First-principles data

bare Al(111), surface Al atom (bonded to 6 Al, and to W of the adsorbate; level with the adsorbate-free surface's top heavy atom) beside the adsorbed product of the step WCl4* → WCl3* + Cl* (earlier: WCl5 dissociates at its bond to Cl), coverage 0.91 per nm²
functional: r2SCAN+rVV10
remark: the product may have lower forms
lower end of the Al–Al bond-length range: 2.64 Å
max. Al-Al bond distance: 3.01 Å
d(Al–W_ads): 2.55 Å